Calculated properties

Within TASK, substitutional germanium (Ge_In) with additional hydrogen near the a-HfO2/a-In3GaZn2O8 heterointerface (3.3 angstroms inside the In3GaZn2O8 (amorphous) from interface 1) (remark: one site in one model; shallow levels aren't counted; its depth differs with its charge) is found to have a q(EF = E_VBM), a-In3GaZn2O8 of 2 e and a stable charge state at the CBM of amorphous In3GaZn2O8 of 0.00 e.